Formula; Space group; System; Functional; Remark; Surface energy σ [J/m²]
HfZrTi2N4; P4mm; (110) surface, 6.6 Å film; MS-B86bl; doubtful: it includes the strain energy of another functional's geometry; 1.21
MgRu2Sn2; P4/mbm; (100) surface, t_film = 7.4 Å; TM; doubtful: it includes the strain energy of another functional's geometry; 2.11
TaRhCoZn; I-4m2; (100) surface, 6.0 Å film; DFT (LDA); doubtful: it includes the strain energy of another functional's geometry; 3.12
Ba2NiCu; R3m; (11-20) surface, t_film = 4.3 Å; MACE-MPA-0 (machine-learned potential); -; 0.40
In2HfCl2Br4; C2/m; (001) surface, t_film = 17.9 Å; DFT-PBEsol; -; 0.05
AuAl; Pnma; (010) surface, t_film = 8.8 Å; r2SCAN+SOC; -; 1.25
Cu2O; Pn-3m; (311) surface, t_film = 3.8 Å; r2SCAN+D4; doubtful: it includes the strain energy of another functional's geometry; 1.11
ilmenite-type ZnSnO3; -; (10-11) surface, t_film = 13.1 Å; vdW-DF-C09; doubtful: it includes the strain energy of another functional's geometry; 2.08